Calculated properties

amorphous Zr52.5Cu17.9Ni14.6Al10Ti5
functional: r²SCAN
remark: a learned potential made the glass
c_v (harmonic, 100 K): 0.227 J/g·K
c_v (harmonic, 150 K): 0.279 J/g·K
c_v (harmonic, 200 K): 0.303 J/g·K
c_v (harmonic, 250 K): 0.316 J/g·K
c_v (harmonic, 300 K): 0.324 J/g·K
c_v (harmonic, 400 K): 0.331 J/g·K

amorphous Zr73Si27 oxide
functional: r²SCAN+rVV10
remark: a learned potential made the glass
c_v (harmonic, 500 K): 0.609 J/g·K
c_v (harmonic, 600 K): 0.635 J/g·K

glassy Al–Hf–O–N (22.3 at.% Al, 19 at.% Hf, 32.8 at.% O and 25.8 at.% N)
functional: r²SCAN+rVV10
remark: a learned potential made the glass
c_v (harmonic, 100 K): 0.128 J/g·K
c_v (harmonic, 150 K): 0.202 J/g·K
c_v (harmonic, 200 K): 0.265 J/g·K
c_v (harmonic, 250 K): 0.316 J/g·K
c_v (harmonic, 300 K): 0.356 J/g·K
c_v (harmonic, 400 K): 0.409 J/g·K

amorphous C58H42 at 1.944 g/cm³
functional: r²SCAN+rVV10
remark: a learned potential made the glass; the glass is under strong stress
c_v (harmonic, 100 K): 0.214 J/g·K
c_v (harmonic, 150 K): 0.396 J/g·K
c_v (harmonic, 200 K): 0.587 J/g·K
c_v (harmonic, 250 K): 0.784 J/g·K
c_v (harmonic, 300 K): 0.982 J/g·K
c_v (harmonic, 400 K): 1.36 J/g·K

amorphous Ti80Bi20 oxide
functional: r²SCAN+rVV10
remark: a learned potential made the glass
c_v (harmonic, 500 K): 0.581 J/g·K
c_v (harmonic, 600 K): 0.601 J/g·K

a-FePC (atomic ratio Fe:P:C = 77:16:7)
functional: r²SCAN
remark: a learned potential made the glass
c_v (harmonic, 100 K): 0.247 J/g·K
c_v (harmonic, 150 K): 0.344 J/g·K
c_v (harmonic, 200 K): 0.399 J/g·K
c_v (harmonic, 250 K): 0.432 J/g·K
c_v (harmonic, 300 K): 0.453 J/g·K
c_v (harmonic, 400 K): 0.476 J/g·K

amorphous In74Sn26 oxide
functional: r²SCAN+rVV10
remark: a learned potential made the glass
c_v (harmonic, 100 K): 0.163 J/g·K
c_v (harmonic, 150 K): 0.236 J/g·K
c_v (harmonic, 200 K): 0.292 J/g·K
c_v (harmonic, 250 K): 0.333 J/g·K
c_v (harmonic, 300 K): 0.363 J/g·K
c_v (harmonic, 400 K): 0.399 J/g·K

amorphous Hf74Ti15Sc11 oxide
functional: r²SCAN+rVV10
remark: a learned potential made the glass
c_v (harmonic, 500 K): 0.373 J/g·K
c_v (harmonic, 600 K): 0.386 J/g·K

amorphous Si oxynitride with 45% N
functional: r²SCAN+rVV10
remark: a learned potential made the glass
c_v (harmonic, 100 K): 0.200 J/g·K
c_v (harmonic, 150 K): 0.351 J/g·K
c_v (harmonic, 200 K): 0.487 J/g·K
c_v (harmonic, 250 K): 0.605 J/g·K
c_v (harmonic, 300 K): 0.706 J/g·K
c_v (harmonic, 400 K): 0.859 J/g·K

amorphous Al56Hf44 oxide
functional: r²SCAN+rVV10
remark: a learned potential made the glass
c_v (harmonic, 500 K): 0.481 J/g·K
c_v (harmonic, 600 K): 0.503 J/g·K

amorphous Ge47Se30Te23
functional: r²SCAN+rVV10
remark: a learned potential made the glass
c_v (harmonic, 500 K): 0.282 J/g·K
c_v (harmonic, 600 K): 0.283 J/g·K

a-FeB (atomic ratio Fe:B = 87:13)
functional: r²SCAN
remark: a learned potential made the glass
c_v (harmonic, 500 K): 0.477 J/g·K
c_v (harmonic, 600 K): 0.484 J/g·K

glassy Hf₂₂.₃Si₈.₅Al₃O₆₆.₂
functional: r²SCAN+rVV10
remark: a learned potential made the glass
c_v (harmonic, 100 K): 0.132 J/g·K
c_v (harmonic, 150 K): 0.199 J/g·K
c_v (harmonic, 200 K): 0.253 J/g·K
c_v (harmonic, 250 K): 0.295 J/g·K
c_v (harmonic, 300 K): 0.328 J/g·K
c_v (harmonic, 400 K): 0.373 J/g·K

a-CuMo (atomic ratio Cu:Mo = 58:42)
functional: r²SCAN
remark: a learned potential made the glass; the alloy has partly unmixed; some cells are partly ordered
c_v (harmonic, 500 K): 0.316 J/g·K
c_v (harmonic, 600 K): 0.318 J/g·K

glassy Sn₂₂.₅Si₉.₂Zn₂.₄O₆₅.₉
functional: r²SCAN+rVV10
remark: a learned potential made the glass
c_v (harmonic, 100 K): 0.175 J/g·K
c_v (harmonic, 150 K): 0.262 J/g·K
c_v (harmonic, 200 K): 0.331 J/g·K
c_v (harmonic, 250 K): 0.385 J/g·K
c_v (harmonic, 300 K): 0.427 J/g·K
c_v (harmonic, 400 K): 0.484 J/g·K

amorphous Al92Hf8 oxynitride with 50% N
functional: r²SCAN+rVV10
remark: a learned potential made the glass
c_v (harmonic, 500 K): 0.808 J/g·K
c_v (harmonic, 600 K): 0.851 J/g·K

glassy Si₂₇.₄Ba₁₆.₁O₂₇.₇N₂₈.₈
functional: r²SCAN+rVV10
remark: a learned potential made the glass
c_v (harmonic, 500 K): 0.542 J/g·K
c_v (harmonic, 600 K): 0.570 J/g·K

amorphous In17Sb12Te63Se8
functional: r²SCAN+rVV10
remark: a learned potential made the glass
c_v (harmonic, 500 K): 0.205 J/g·K
c_v (harmonic, 600 K): 0.205 J/g·K

glassy Si₁₈.₆Al₇.₈La₆.₃Sr₄.₅O₆₂.₈
functional: r²SCAN+rVV10
remark: a learned potential made the glass
c_v (harmonic, 100 K): 0.225 J/g·K
c_v (harmonic, 150 K): 0.334 J/g·K
c_v (harmonic, 200 K): 0.422 J/g·K
c_v (harmonic, 250 K): 0.494 J/g·K
c_v (harmonic, 300 K): 0.551 J/g·K
c_v (harmonic, 400 K): 0.635 J/g·K

glassy InAgTe (atomic ratio In:Ag:Te = 18:14:68)
functional: r²SCAN+rVV10
remark: a learned potential made the glass
c_v (harmonic, 500 K): 0.202 J/g·K
c_v (harmonic, 600 K): 0.203 J/g·K

glassy GeO₂
functional: r²SCAN+rVV10
remark: a learned potential made the glass
c_v (harmonic, 100 K): 0.223 J/g·K
c_v (harmonic, 150 K): 0.319 J/g·K
c_v (harmonic, 200 K): 0.393 J/g·K
c_v (harmonic, 250 K): 0.453 J/g·K
c_v (harmonic, 300 K): 0.501 J/g·K
c_v (harmonic, 400 K): 0.568 J/g·K

glassy InAsTeSe (atomic ratio In:As:Te:Se = 6:10:76:8)
functional: r²SCAN+rVV10
remark: a learned potential made the glass
c_v (harmonic, 100 K): 0.176 J/g·K
c_v (harmonic, 150 K): 0.194 J/g·K
c_v (harmonic, 200 K): 0.201 J/g·K
c_v (harmonic, 250 K): 0.205 J/g·K
c_v (harmonic, 300 K): 0.207 J/g·K
c_v (harmonic, 400 K): 0.209 J/g·K

amorphous Si61Al39 oxynitride with 42% N
functional: r²SCAN+rVV10
remark: a learned potential made the glass
c_v (harmonic, 100 K): 0.209 J/g·K
c_v (harmonic, 150 K): 0.369 J/g·K
c_v (harmonic, 200 K): 0.511 J/g·K
c_v (harmonic, 250 K): 0.633 J/g·K
c_v (harmonic, 300 K): 0.734 J/g·K
c_v (harmonic, 400 K): 0.883 J/g·K

glassy Si₁₉.₁Na₁₁.₄B₁₀.₂O₅₉.₃
functional: r²SCAN+rVV10
remark: a learned potential made the glass
c_v (harmonic, 500 K): 1.06 J/g·K
c_v (harmonic, 600 K): 1.13 J/g·K

glassy Si₂₇.₅Sr₈.₇O₆₃.₈
functional: r²SCAN+rVV10
remark: a learned potential made the glass
c_v (harmonic, 500 K): 0.788 J/g·K
c_v (harmonic, 600 K): 0.834 J/g·K

glassy Si₂₄.₂Ge₅.₁Al₄.₈O₆₅.₉
functional: r²SCAN+rVV10
remark: a learned potential made the glass
c_v (harmonic, 500 K): 0.887 J/g·K
c_v (harmonic, 600 K): 0.942 J/g·K

glassy SiBN:H (22 at.% Si, 27 at.% B, 27 at.% N and 24 at.% H, 2.616 g/cm3)
functional: r²SCAN+rVV10
remark: a learned potential made the glass; the glass is under strong stress
c_v (harmonic, 500 K): 1.26 J/g·K
c_v (harmonic, 600 K): 1.39 J/g·K

glassy GaGeTe (atomic ratio Ga:Ge:Te = 16:18:66)
functional: r²SCAN+rVV10
remark: a learned potential made the glass
c_v (harmonic, 500 K): 0.227 J/g·K
c_v (harmonic, 600 K): 0.228 J/g·K

glassy Hf₂₂.₃Si₉Zr₂O₆₆.₇
functional: r²SCAN+rVV10
remark: a learned potential made the glass
c_v (harmonic, 500 K): 0.392 J/g·K
c_v (harmonic, 600 K): 0.408 J/g·K

glassy SiC:H (31 at.% Si, 35 at.% C and 34 at.% H, 1.958 g/cm3)
functional: r²SCAN+rVV10
remark: a learned potential made the glass
c_v (harmonic, 500 K): 1.27 J/g·K
c_v (harmonic, 600 K): 1.38 J/g·K

glassy GeAsTeSe (atomic ratio Ge:As:Te:Se = 24:30:26:20)
functional: r²SCAN+rVV10
remark: a learned potential made the glass
c_v (harmonic, 500 K): 0.276 J/g·K
c_v (harmonic, 600 K): 0.277 J/g·K

glassy SbSe₉
functional: r²SCAN+rVV10
remark: a learned potential made the glass
c_v (harmonic, 500 K): 0.295 J/g·K
c_v (harmonic, 600 K): 0.296 J/g·K